Calculated properties

Q: What does DFT (r2SCAN) give for an O atom (neighbours Zn at 1.88 Å (which has 3 O), Ga at 1.97 Å (4 O), Zn at 2.04 Å (4 O), Zn at 2.07 Å (4 O); 2.38 Å from the defect) at an O vacancy (charge +2; the missing O was bonded to 1 Ga and 3 Zn; nearest metals Ga at 2.1 Å, Zn at 2.4 Å, Zn at 2.4 Å, Zn at 2.6 Å and Zn at 2.9 Å) in a-InGaZnO (In:Ga:Zn = 1:3:6) (remark: not checked against measurements; a learned potential made the glass; includes a lasting rearrangement of the glass; without the cell's charged background, about 0.2 eV higher per unit of positive charge; with the core hole its sign may differ)?
A: The O 1s binding energy shift without final-state effects, relative to the O average in the defect-free film is 0.81 eV and the initial-state O 1s core-level binding energy shift relative to the same atom in the defect-free structure is 1.07 eV.

Task: estimate the DFT (r2SCAN) result for an O atom (bonded to 3 In and 1 Zn; 3.38 Å from the defect) at an O vacancy holding one H (charge -1; as H on metal; the missing O was bonded to 3 Ga; nearest metals In at 1.6 Å, Zn at 1.7 Å, In at 2.6 Å, Ga at 2.7 Å and Zn at 3.9 Å) in a-InGaZnO (In:Ga:Zn = 1:2:1) (remark: not checked against measurements; a learned potential made the glass; metals trap two of the electrons, and in HSE06 such forms are almost never as stable as charge +1; without the cell's charged background, about 0.2 eV higher per unit of positive charge; with the core hole its sign may differ).
Answer: O 1s binding energy shift without final-state effects, relative to the O average in the defect-free film -0.10 eV and initial-state O 1s core-level binding energy shift relative to the same atom in the defect-free structure -0.36 eV

Q: What does DFT (r2SCAN) give for an O atom (bonded to 3 In; 2.78 Å from the defect) at an O vacancy (charge +2; the missing O was bonded to 4 In; nearest metals In at 2.1 Å, In at 2.3 Å, In at 2.7 Å, In at 2.9 Å and In at 3.2 Å) in a-InGaZnO (In:Ga:Zn = 10:1:1) (remark: not checked against measurements; a learned potential made the glass; without the cell's charged background, about 0.2 eV higher per unit of positive charge; with the core hole its sign may differ)?
A: The O 1s binding energy shift without final-state effects, relative to the O average in the defect-free film is -0.22 eV and the initial-state O 1s core-level binding energy shift relative to the same atom in the defect-free structure is 0.01 eV.

Task: estimate the DFT (r2SCAN) result for an O atom (bonded to 1 In, 1 Ga and 1 Zn; 3.78 Å from the defect) at interstitial H (charge -1; as a hydroxyl; nearest metals Ga at 2.4 Å, In at 2.6 Å, Zn at 2.9 Å, Ga at 3.1 Å and Ga at 3.3 Å) in a-InGaZnO (In:Ga:Zn = 1:1:2) (remark: not checked against measurements; a learned potential made the glass; metals trap two of the electrons, and in HSE06 such forms are almost never as stable as charge +1; includes a lasting rearrangement of the glass; without the cell's charged background, about 0.2 eV higher per unit of positive charge; with the core hole its sign may differ).
Answer: O 1s binding energy shift without final-state effects, relative to the O average in the defect-free film 0.06 eV and initial-state O 1s core-level binding energy shift relative to the same atom in the defect-free structure 0.28 eV

Q: What does DFT (r2SCAN) give for an O atom (bonded to 1 In and 2 Ga; 3.72 Å from the defect) at interstitial H (charge -1; as H on metal; nearest metals Zn at 1.7 Å, Zn at 1.8 Å, In at 2.1 Å, In at 3.1 Å and In at 3.3 Å) in a-InGaZnO (In:Ga:Zn = 2:1:1) (remark: not checked against measurements; a learned potential made the glass; usually not the lowest form at this charge; without the cell's charged background, about 0.2 eV higher per unit of positive charge; with the core hole its sign may differ)?
A: The O 1s binding energy shift without final-state effects, relative to the O average in the defect-free film is -0.31 eV and the initial-state O 1s core-level binding energy shift relative to the same atom in the defect-free structure is -0.04 eV.

Q: What does DFT (r2SCAN) give for an O atom (bonded to 2 In, 1 Ga and 1 Zn; 3.52 Å from the defect) at an O vacancy (charge 0; the missing O was bonded to 3 In and 1 Ga; nearest metals In at 1.5 Å, In at 2.1 Å, In at 2.4 Å, Ga at 2.8 Å and In at 3.7 Å) in amorphous InGaZnO4 (cooled at 270 K/ps) (remark: not checked against measurements; a learned potential made the glass; with the core hole its sign may differ)?
A: The O 1s binding energy shift without final-state effects, relative to the O average in the defect-free film is -0.52 eV and the initial-state O 1s core-level binding energy shift relative to the same atom in the defect-free structure is 0.04 eV.

Q: What does DFT (r2SCAN) give for an O atom (bonded to 3 In; 3.47 Å from the defect) at interstitial H (charge +1; as a hydroxyl; nearest metals In at 2.4 Å, In at 2.8 Å, In at 2.8 Å, In at 2.9 Å and Ga at 3.0 Å) in a-InGaZnO (In:Ga:Zn = 4:1:1) (remark: not checked against measurements; a learned potential made the glass; without the cell's charged background, about 0.2 eV higher per unit of positive charge; with the core hole its sign may differ)?
A: The O 1s binding energy shift without final-state effects, relative to the O average in the defect-free film is -0.50 eV and the initial-state O 1s core-level binding energy shift relative to the same atom in the defect-free structure is 0.18 eV.

Task: estimate the DFT (r2SCAN) result for an O atom (bonded to 3 In and 1 Zn; 3.51 Å from the defect) at interstitial H (charge -1; as a hydroxyl; nearest metals Zn at 2.3 Å, Zn at 2.4 Å, In at 2.5 Å, In at 2.7 Å and In at 3.3 Å) in amorphous In-Ga-Zn oxide (In:Ga:Zn = 2:1:2) (remark: not checked against measurements; a learned potential made the glass; metals trap two of the electrons, and in HSE06 such forms are almost never as stable as charge +1; includes a lasting rearrangement of the glass; without the cell's charged background, about 0.2 eV higher per unit of positive charge; with the core hole its sign may differ).
Answer: O 1s binding energy shift without final-state effects, relative to the O average in the defect-free film -0.22 eV and initial-state O 1s core-level binding energy shift relative to the same atom in the defect-free structure -0.23 eV

Q: What does DFT (r2SCAN) give for an O atom (bonded to 1 In and 2 Zn; 3.59 Å from the defect) at an O vacancy (charge +2; the missing O was bonded to 2 In and 2 Zn; nearest metals In at 2.2 Å, Zn at 2.3 Å, Zn at 2.4 Å, In at 2.6 Å and Zn at 3.4 Å) in amorphous indium zinc oxide with an atomic In:Zn ratio of 1:2 (remark: not checked against measurements; a learned potential made the glass; includes a lasting rearrangement of the glass; without the cell's charged background, about 0.2 eV higher per unit of positive charge; with the core hole its sign may differ)?
A: The O 1s binding energy shift without final-state effects, relative to the O average in the defect-free film is -0.18 eV and the initial-state O 1s core-level binding energy shift relative to the same atom in the defect-free structure is 0.12 eV.

Task: estimate the DFT (r2SCAN) result for an O atom (bonded to 2 In and 2 Ga; 2.63 Å from the defect) at interstitial H (charge -1; as H on metal; nearest metals In at 1.8 Å, In at 1.9 Å, Ga at 2.8 Å, Ga at 3.2 Å and In at 3.5 Å) in amorphous In-Ga oxide (In:Ga = 3:1) (remark: not checked against measurements; a learned potential made the glass; usually not the lowest form at this charge; without the cell's charged background, about 0.2 eV higher per unit of positive charge; with the core hole its sign may differ).
Answer: O 1s binding energy shift without final-state effects, relative to the O average in the defect-free film 0.45 eV and initial-state O 1s core-level binding energy shift relative to the same atom in the defect-free structure -0.28 eV

Q: What does DFT (r2SCAN) give for an O atom (bonded to 4 In; 3.46 Å from the defect) at interstitial H (charge +1; as a hydroxyl; nearest metals In at 2.5 Å, In at 2.5 Å, In at 2.7 Å, In at 2.8 Å and In at 2.9 Å) in am-In<sub>2</sub>O<sub>3</sub> (remark: not checked against measurements; a learned potential made the glass; without the cell's charged background, about 0.2 eV higher per unit of positive charge; with the core hole its sign may differ)?
A: The O 1s binding energy shift without final-state effects, relative to the O average in the defect-free film is 0.39 eV and the initial-state O 1s core-level binding energy shift relative to the same atom in the defect-free structure is 0.06 eV.

Task: estimate the DFT (r2SCAN) result for an O atom (bonded to 4 In; 2.94 Å from the defect) at an O vacancy holding two H (charge 0; as two H on metals; the missing O was bonded to 2 In and 1 Zn; nearest metals In at 2.1 Å, In at 2.1 Å, Zn at 2.2 Å, In at 3.2 Å and Zn at 3.2 Å) in a-InGaZnO (In:Ga:Zn = 5:1:3) (remark: not checked against measurements; a learned potential made the glass; with the core hole its sign may differ).
Answer: O 1s binding energy shift without final-state effects, relative to the O average in the defect-free film 0.46 eV and initial-state O 1s core-level binding energy shift relative to the same atom in the defect-free structure -0.06 eV

Q: What does DFT (r2SCAN) give for an O atom (bonded to 4 Zn; 3.59 Å from the defect) at an O vacancy holding one H (charge -1; as H on metal; the missing O was bonded to 2 Ga and 1 Zn; nearest metals Ga at 1.8 Å, Zn at 1.9 Å, Ga at 2.7 Å, Ga at 3.1 Å and Ga at 3.4 Å) in a-InGaZnO (In:Ga:Zn = 1:1:4) (remark: not checked against measurements; a learned potential made the glass; it may ionize in a larger cell; metals trap two of the electrons, and in HSE06 such forms are almost never as stable as charge +1; without the cell's charged background, about 0.2 eV higher per unit of positive charge; with the core hole its sign may differ)?
A: The O 1s binding energy shift without final-state effects, relative to the O average in the defect-free film is 0.08 eV and the initial-state O 1s core-level binding energy shift relative to the same atom in the defect-free structure is -0.05 eV.

Task: estimate the DFT (r2SCAN) result for an O atom (bonded to 1 Ga and 2 Zn; 2.89 Å from the defect) at interstitial H (charge -1; as H on metal; nearest metals Ga at 1.6 Å, Zn at 2.4 Å, Ga at 3.0 Å, Ga at 3.2 Å and Zn at 3.3 Å) in amorphous gallium zinc oxide with an atomic Ga:Zn ratio of 1:1 (remark: not checked against measurements; a learned potential made the glass; usually not the lowest form at this charge; without the cell's charged background, about 0.2 eV higher per unit of positive charge; with the core hole its sign may differ).
Answer: O 1s binding energy shift without final-state effects, relative to the O average in the defect-free film -0.32 eV and initial-state O 1s core-level binding energy shift relative to the same atom in the defect-free structure 0.10 eV

Task: estimate the DFT (r2SCAN) result for an O atom (bonded to 2 In and 2 Ga; 2.93 Å from the defect) at an O vacancy (charge +2; the missing O was bonded to 2 In and 2 Ga; nearest metals Ga at 2.2 Å, In at 2.6 Å, In at 2.7 Å, Ga at 2.7 Å and Ga at 3.4 Å) in amorphous indium gallium oxide with an atomic In:Ga ratio of 2:1 (remark: not checked against measurements; a learned potential made the glass; without the cell's charged background, about 0.2 eV higher per unit of positive charge; with the core hole its sign may differ).
Answer: O 1s binding energy shift without final-state effects, relative to the O average in the defect-free film 0.72 eV and initial-state O 1s core-level binding energy shift relative to the same atom in the defect-free structure 0.39 eV

Q: What does DFT (r2SCAN) give for an O atom (bonded to 1 In and 3 Zn; 3.02 Å from the defect) at interstitial H (charge -1; as a hydroxyl; nearest metals Zn at 2.5 Å, In at 2.6 Å, In at 2.7 Å, Zn at 2.8 Å and In at 2.8 Å) in amorphous In-Zn oxide (In:Zn = 1:1) (remark: not checked against measurements; a learned potential made the glass; it may ionize in a larger cell; metals trap two of the electrons, and in HSE06 such forms are almost never as stable as charge +1; includes a lasting rearrangement of the glass; without the cell's charged background, about 0.2 eV higher per unit of positive charge; with the core hole its sign may differ)?
A: The O 1s binding energy shift without final-state effects, relative to the O average in the defect-free film is 0.27 eV and the initial-state O 1s core-level binding energy shift relative to the same atom in the defect-free structure is 0.17 eV.